SnPd<sub>4</sub> [Fdd2, no. 43], neutral vacant Pd site (13-fold site), 30-atom supercell
functional: PBEsol
density of states within about 0.4 eV of the Fermi level: 0.649 states/eV per atom

RbFrO<sub>4</sub> [C2/m, no. 12]
functional: PBEsol
elastic Debye temperature: 153.3 K

In2TeSe [R-3m], neutral Te-on-In antisite, 28-atom cell
functional: PBEsol
density of states within about 0.4 eV of the Fermi level: 0.452 states/eV per atom

LiCe2O3H [Immm]
functional: HSE06
largest spin moment on one atom: 0.907 μB

Ba<sub>2</sub>PI [R-3m, no. 166]
functional: vdW-DF3-opt2
remark: doubtful: it includes the strain energy of another functional's geometry
formation energy: -1.6 eV/atom

InAlAsSb [P3m1], Sn substituting for In (next to 1 As and 3 Sb), 1 in 8
functional: PBEsol
remark: doubtful
substitution energy: 0.6 eV

Na5H4F [C2/m], (110) surface, 9.5 Å film
functional: MS-B86bl
electron affinity: 1.1 eV

Pt<sub>8</sub>Ta [I4/mmm, no. 139]
functional: r²SCAN
volume: 15 Å³/atom

SnAgSc [P-6m2, no. 187]
functional: r²SCAN
lattice constant a: 4.713 Å
lattice constant c: 3.265 Å
density: 7.179 g/cm³
mean distance to the nearest neighbour: 2.872 Å
shortest distance between two atoms: 2.721 Å

Al<sub>3</sub>Cu<sub>2</sub>Sr<sub>4</sub> [C2/m, no. 12], (010) face, 6.0 Å thick layer
functional: PBEsol
surface energy: 0.8 J/m2

RbCl2F [P4/mmm], (110) surface, 11.2 Å film
functional: r²SCAN
electron affinity: 3.7 eV

NiFe<sub>8</sub>Y<sub>3</sub> [R-3m, no. 166], neutral vacant Y site (16-fold site), 36-atom supercell
functional: PBEsol
mean outward shift of the defect site's first shell of neighbours: -0.028 Å
largest shift of a host atom: 0.391 Å

SnPbS<sub>2</sub> [C2/m, no. 12], (010) face, 4.1 Å thick layer
functional: HSE06
remark: doubtful: it includes the strain energy of another functional's geometry
surface energy: 0.1 J/m2

Ti<sub>3</sub>HfC<sub>2</sub>N<sub>2</sub> [R-3m, no. 166], neutral O in an interstitial position, 32-atom supercell
functional: r2SCAN+D3(BJ)
density of states within about 0.4 eV of the Fermi level: 0.298 states/eV per atom

TaZn<sub>2</sub>N<sub>3</sub> [Cmc2<sub>1</sub>, no. 36], (100) face, 14.6 Å thick layer
functional: MACE-MPA-0 (machine-learned potential)
surface energy: 0.9 J/m2

Mo<sub>2</sub>Ti<sub>4</sub>Ge<sub>5</sub> [C2/c, no. 15], Pb dopant on a Ge site (next to 2 Ge, 4 Mo and 5 Ti), substitution level 1/20
functional: SevenNet-0 (machine-learned potential)
substitution energy: 2.1 eV